| Compound | Symmetry | Theory | Result |
|---|---|---|---|
| CaRh | Cmcm | r²SCAN | density 4.95 g/cm^3; formation energy ΔEcp relative to the most competing phases 94 meV atom⁻¹; cohesion energy 4.06 eV per atom; DOS(EF) 0.54 per eV per atom |
| Si2Te | Cmcm | r²SCAN+rVV10 | density 3.93 g/cm^3; formation energy ΔEcp relative to the most competing phases 53 meV atom⁻¹; cohesion energy 4.05 eV per atom; DOS(EF) 0.08 per eV per atom |
| Ag2In2S3Se | C2 | r²SCAN+rVV10 | density 5.15 g/cm^3; formation energy ΔEcp relative to the most competing phases 7 meV atom⁻¹; cohesion energy 3.48 eV per atom |
| Cd5HgO6 | C2/m | r²SCAN | density 8.97 g/cm^3; cohesion energy 2.99 eV per atom |
| InNi2Sc2 | P4/mbm | r²SCAN+rVV10 | density 6.41 g/cm^3; formation energy ΔEcp relative to the most competing phases 17 meV atom⁻¹; cohesion energy 4.71 eV per atom; DOS(EF) 0.52 per eV per atom |
| N3TaTh | Pnma | r²SCAN | density 11.53 g/cm^3; formation energy ΔEcp relative to the most competing phases -174 meV atom⁻¹; cohesion energy 7.34 eV per atom |
| Cd3SSe2 | Cmc21 | r²SCAN | density 5.28 g/cm^3; formation energy ΔEcp relative to the most competing phases 2 meV atom⁻¹; cohesion energy 2.65 eV per atom |
| V2In | I4/mmm | r²SCAN+rVV10 | density 7.47 g/cm^3; formation energy ΔEcp relative to the most competing phases 18 meV atom⁻¹; cohesion energy 4.21 eV per atom; DOS(EF) 0.98 per eV per atom |